DFT results

Formula; Method; Remark; Result
GaN(11-20) (P6₃mc) with a CaMnO₃(010) (Pnma) overlayer; r2SCAN+rVV10; -; "work of separation per unit area 3.11 J/m2; minimum interfacial distance 1.90 Å; interface dipole 0.86 eV"
NbSe₃(10-2) (P2₁/m) with a PdSi(011) (Pnma) overlayer; r2SCAN+rVV10; -; "work of separation per unit area 0.79 J/m2; minimum interfacial distance 2.29 Å; interfacial contact potential 0.13 eV"
LiZn(100) (Fd-3m) with a ZrC(100) (Fm-3m) overlayer; r2SCAN+rVV10; -; "work of separation per unit area 1.82 J/m2; minimum interfacial distance 1.99 Å; interfacial contact potential 0.85 eV"
LaCrO₃(001) (Pnma) with a Si(110) (Fd-3m) overlayer; r2SCAN+rVV10; -; "work of separation per unit area 2.10 J/m2; minimum interfacial distance 1.72 Å; interface dipole 1.42 eV"
MgF₂(101) (P4₂/mnm) with a WSe₂(0001) (P6₃/mmc) overlayer; r2SCAN+rVV10; -; "work of separation per unit area 0.28 J/m2; minimum interfacial distance 3.11 Å; interface dipole 0.00 eV"
Ca₄Sb₂O(001) (I4/mmm) with a CuBSe₂(101) (I-42d) overlayer; r2SCAN+rVV10; -; "work of separation per unit area 1.04 J/m2; minimum interfacial distance 2.50 Å; interface dipole 0.80 eV"
Co₂Si(001) (Pnma) with a Pt(111) (Fm-3m) overlayer; r2SCAN+rVV10; -; "work of separation per unit area 4.38 J/m2; minimum interfacial distance 2.37 Å; interfacial contact potential 1.09 eV"
Pm-3m NbIr3(110) on P-4m2 AlInP2(100) [zincblende (110)]; r2SCAN+rVV10; this method failed a lab check: work of separation; work of separation per unit area 3.80 J/m2